Simulation summary

DFT-PBEsol gives GeMnSr [#129] (+2% uniaxial deformation along [001], cell otherwise fixed) a magnetization M of 0.74 μ_B/atom.